1. Sc3Ir5Si2 (P4/mbm, no. 127), (1 1 0) surface: r2SCAN+rVV10 work function Φ 3.57 eV
2. Nd2Ru3Pd (R-3m, no. 166), (0001) surface: DFT (r2SCAN) work function Φ 2.39 eV
3. YPdCd2 (Cmcm, no. 63), (1 7 0) surface: DFT (r2SCAN) work function Φ 3.55 eV
4. Mg6Ag3Cd (P21/m, no. 11), (1 0 -2) surface: DFT (r2SCAN) work function Φ 4.02 eV
5. Co2TiSn (P4/mmm, no. 123), (0 0 1) surface: DFT (r2SCAN) work function Φ 4.98 eV
6. Ti2NbPd (P4/mmm, no. 123), (0 0 1) surface: DFT (r2SCAN) work function Φ 4.04 eV
7. ZrCoCu (Imma), (110) surface: DFT (r2SCAN) work function Φ 3.81 eV
8. ThBi (Pm-3m, no. 221), (3 2 1) surface: r2SCAN+rVV10 work function Φ 3.69 eV
9. YIr3Ga2 (P6/mmm), (20-21) surface: DFT (r2SCAN) work function Φ 4.44 eV
10. ZrTa2Pd9 (I4/mmm, no. 139), (1 1 6) surface: DFT (r2SCAN) work function Φ 4.77 eV
11. Ru2VIn (P4/mmm, no. 123), (0 0 1) surface: DFT (r2SCAN) work function Φ 4.16 eV
12. NbIr (Pmma, no. 51), (1 0 0) surface: DFT (r2SCAN) work function Φ 4.23 eV
13. Ti3Te2 (I4/mmm, no. 139), (0 0 1) surface: r2SCAN+D4 work function Φ 4.10 eV
14. Sc8ZrN6 (R-3, no. 148), (0001) surface: DFT (r2SCAN) work function Φ 4.52 eV
15. Ni4Si5 (P63/mmc, no. 194), (10-12) surface, non-spin-polarized: DFT (r2SCAN) work function Φ 4.76 eV
16. beta-NbPd3 (Pmmn), (021) surface: DFT (r2SCAN) work function Φ 4.56 eV
17. Ti2Nb3Mo4 (P-3m1), (01-11) surface: DFT (r2SCAN) work function Φ 3.48 eV
18. NbPt3 (Pmmn, no. 59), (1 0 0) surface: r2SCAN+rVV10 work function Φ 5.14 eV
19. Pr2NdSi2 (P4/mbm, no. 127), (1 0 0) surface: DFT (r2SCAN) work function Φ 2.77 eV
20. PdAsSe (P213, no. 198), (1 0 0) surface: DFT (r2SCAN) work function Φ 5.04 eV
21. Sc6Pt5Ag (Immm, no. 71), (1 2 3) surface: DFT (r2SCAN) work function Φ 3.61 eV
22. aurihydrargyrumite (Au6Hg5), (11-21) surface: DFT (r2SCAN) work function Φ 4.48 eV
23. BaPd3Cu2 (P6/mmm, no. 191), (21-32) surface: DFT (PBEsol) work function Φ 3.83 eV
24. YMg2Cu9 (P63/mmc, no. 194), (10-10) surface: DFT (r2SCAN) work function Φ 3.83 eV